Computed values

tetragonal PtPd<sub>9</sub>Zn<sub>2</sub> (P4/mmm, #123), neutral missing Pt atom (v<sub>Pt</sub>), supercell of 48 atoms by HSE06 → N(E) within ~0.4 eV of E<sub>F</sub> 0.750 states/eV per atom
rhombohedral ordered Ga<sub>0.5</sub>Al<sub>0.5</sub>Bi(11-20) (R3m, #160), 9.0 Å slab by r2SCAN → electron affinity 3.76 eV
Rh2NiAl (Fm-3m), (110) surface, 6.2 Å film by HSE06 → work function 4.66 eV
tetragonal RhCo<sub>4</sub>Ga<sub>5</sub>(110) (P4/mmm, #123), 8.2 Å slab by HSE06 (remark: doubtful: it includes the strain energy of another functional's geometry) → γ<sub>surf</sub> 1.11 J m⁻²